Calculated properties

r2SCAN+D3(BJ) predicts that neutral antisite Se on the Sn sublattice (site 1 of 4) in S2Se8Sn4Zr [P3m1] (45-atom supercell) has a calculated max. energy gap near EF of 0.741 eV and a calculated HOMO-LUMO gap of 0.741 eV.
r2SCAN predicts that a Cu5Pt4(001) slab [I4/mmm] (film thickness 3.8 Å) has a WF of 5.22 eV.
PBEsol gives a CoGeZr(100) slab [P4/nmm] (film thickness 13.3 Å) a surface energy of 2.22 J m-2.
PET-OMat-S (machine-learned potential) gives AlNi4 [I4/m] an arithmetic mean of the Voigt and Reuss shear moduli of 79.40 GPa, a VRH Young's modulus of 208.7 GPa, a C11 of 272.4 GPa, a C12 of 133.6 GPa, a C13 of 154.9 GPa and a C33 of 251.1 GPa.
HSE06 predicts that a CsHO(100) slab [Pnma] (film thickness 11.0 Å) has a calculated band gap of 3.87 eV.
HSE06 gives ScRhTe [F-43m] a unit cell dimension a of 6.255 Å, a calculated density of 7.477 g cm⁻³, a mean NN distance of 2.708 Å and a mean interatomic distance between scandium and its 4 nearest neighbouring atoms of 2.708 Å.
LDA predicts that an Ag2In3(100) slab [P4/mbm] (film thickness 11.2 Å) has an electronic DOS in a window of about ±0.2 eV centered on the Fermi energy of 0.389 states/eV per atom.
PBEsol+DMFT gives GeLaORh [P4/nmm] a long-time d-shell moment in the paramagnet (maximum over sites) of 0.017 Bohr magnetons, a maximum instantaneous local moment of a d shell of 1.189 Bohr magnetons and a quasiparticle mass enhancement factor m*/mb of 1.048.
LDA gives Rb3S2Se2Ta [Fmm2] a reciprocal of the direction-averaged inverse hole effective mass of 1.159 m_e.
SevenNet-l3i5 (machine-learned potential) gives W substituting for vanadium in Ge2Pt7V [I4/mmm] (1 out of 5) a substitution energy of 1.34 eV.
PBEsol gives Mo substituting for Mn in B2 MnPd [Pm-3m] (1 out of 16) (remark: not the ground state; doubtful) an electronic DOS in a window of about ±0.4 eV centered on the Fermi energy of 0.647 states/eV per atom, a spin polarization near the Fermi level of -32.49 %, a net spin magnetic moment per cell of 62.96 Bohr magnetons and a highest spin magnetic moment among all atomic sites of 3.941 Bohr magnetons.
r2SCAN gives the (11-20) surface of Ti2AlC [R3m] (9.1 Å film) a mean NN distance of 2.216 Å, a slab thickness between the outermost nuclei of 7.553 Å and a shortest interatomic distance of 1.986 Å.